Within r2SCAN, Ti₂GaO (P6₃/mmc) is found to have a formation enthalpy of -1.6 eV per atom.
The (101) surface of BaSr7Zn8O16 (Pm) was studied in r2SCAN, where its surface formation energy equals 0.9 J/m².
ThZrMn18Co20 (I4/m) was studied in r2SCAN, where its formation enthalpy equals -0.1 eV per atom.
HgNi₁₅TiSi₇O₃₂ (Cm) was studied in r2SCAN+U, where its G equals 91 GPa and its E equals 237 GPa.
Zn₂Ge₅N₈ (P4̄2m) was studied in HSE06, where its cell volume per atom equals 12 A^3/atom.
Within r2SCAN+U+rVV10, CoHPO₃·H₂O (Pmn2₁) is found to have a mass density of 2.69 g/cc and an E_hull (compound itself excluded from the hull) of 39 meV/atom.
Within r2SCAN+U, the (001) surface of MnGa2O4 (P4122) is found to have a surface formation energy of 1.2 J/m².
Within r2SCAN+rVV10, Cs₂Cu₂SnSe₂S₂ (C2/c) is found to have a formation enthalpy of -0.8 eV per atom.
The (311) face of Cs₄ZnSe₃ (P2₁3) was studied in r2SCAN+rVV10, where its surface formation energy equals 0.3 J/m².
The (110) face of chalcopyrite LiAlTe₂ (against: water) was studied in HSE06, as a correction to r2SCAN+rVV10, where its ionisation potential at the HSE06 level equals 6.10 eV and its EA (HSE06) equals 3.16 eV.
The (0001) face of GaZr₂CS₂ (P3̄m1) was studied in r2SCAN, where its surface formation energy equals 0.0 J/m².
SmPt₄In (F4̄3m) was studied in r2SCAN, where its bulk modulus B_0 equals 174 GPa.
PdAg₃ (I4/mmm) was studied in r2SCAN, where its G equals 36 GPa and its E equals 98 GPa.
Within HSE06, PbGe₂₄Si₁₁O₇₂ (P1) is found to have a computed band gap E_g of 4.6 eV.
Within r2SCAN, LaMoN3 (C2/c) is found to have a mass density of 5.63 g/cc, an E_hull (compound itself excluded from the hull) of -10 meV/atom and an energy of cohesion of 5.89 eV per atom.
Within r2SCAN+rVV10, InP (Pnnm) is found to have a net magnetization of 0.0 μ_B/atom.
Within r2SCAN, the (10-2) surface of CoFe5N6 (C2) is found to have a work function φ of 4.6 eV.
Within r2SCAN, Co₂AlSi₃ (Pn3̄m) is found to have a G of 75 GPa and an E of 197 GPa.
NaIn₃Se₃ (Pnnm) was studied in HSE06, where its computed band gap E_g equals 1.3 eV.
The (112̄0) face of NiAs-type IrSn was studied in r2SCAN, where its surface formation energy equals 1.6 J/m².
Within HSE06, Ga₂AlS₄ (P6₃/mmc) is found to have a computed band gap E_g of 2.2 eV.
Within G₀W₀@r2SCAN, before the exciton, ScClF₂ (Cmcm) is found to have a one-shot GW bandgap before subtracting the exciton binding energy of 7.67 eV.
Within r2SCAN, MoOsC (Pnnm) is found to have a computed band gap E_g of 0.0 eV.
Within r2SCAN, the (11-20) surface of ZnBeSiO4 (R3) is found to have a surface formation energy of 1.4 J/m².
Within HSE06, Sr₄YBi₂AlO₁₂ (R3̄) is found to have a computed fundamental gap including spin–orbit effects of 3.17 eV.
Within r2SCAN, Ti₂Pb₂C (R3̄m) is found to have a net magnetization of 0.1 μ_B/atom.
The (111̄) face of Hf₂Ta₄Rh₅Ir₂Sb₇ (P1) was studied in r2SCAN (remark: may be polar), where its surface formation energy equals 1.8 J/m².
Within r2SCAN, the (103) surface of MgFe2Ir4Be (I41/amd) is found to have a surface formation energy of 2.5 J/m².
Within r2SCAN+U, Cs₇Fe₈Ge₁₅O₄₄(AsO₄) (P1) is found to have a computed band gap E_g of 3.2 eV.
ZrW2O8 (P-1) was studied in r2SCAN+rVV10, where its bulk modulus B_0 equals 76 GPa. Experimentally, ZrW2O8 (cubic, P213) has a bulk modulus of 72.5 GPa.
Within r2SCAN, ZnIn(PO₄)(SO₄) (I4̄m2) is found to have a cell volume per atom of 11 A^3/atom.
Within r2SCAN, Na₂HgCd₂Te₄ (C2/c) is found to have a G of 11 GPa and an E of 29 GPa.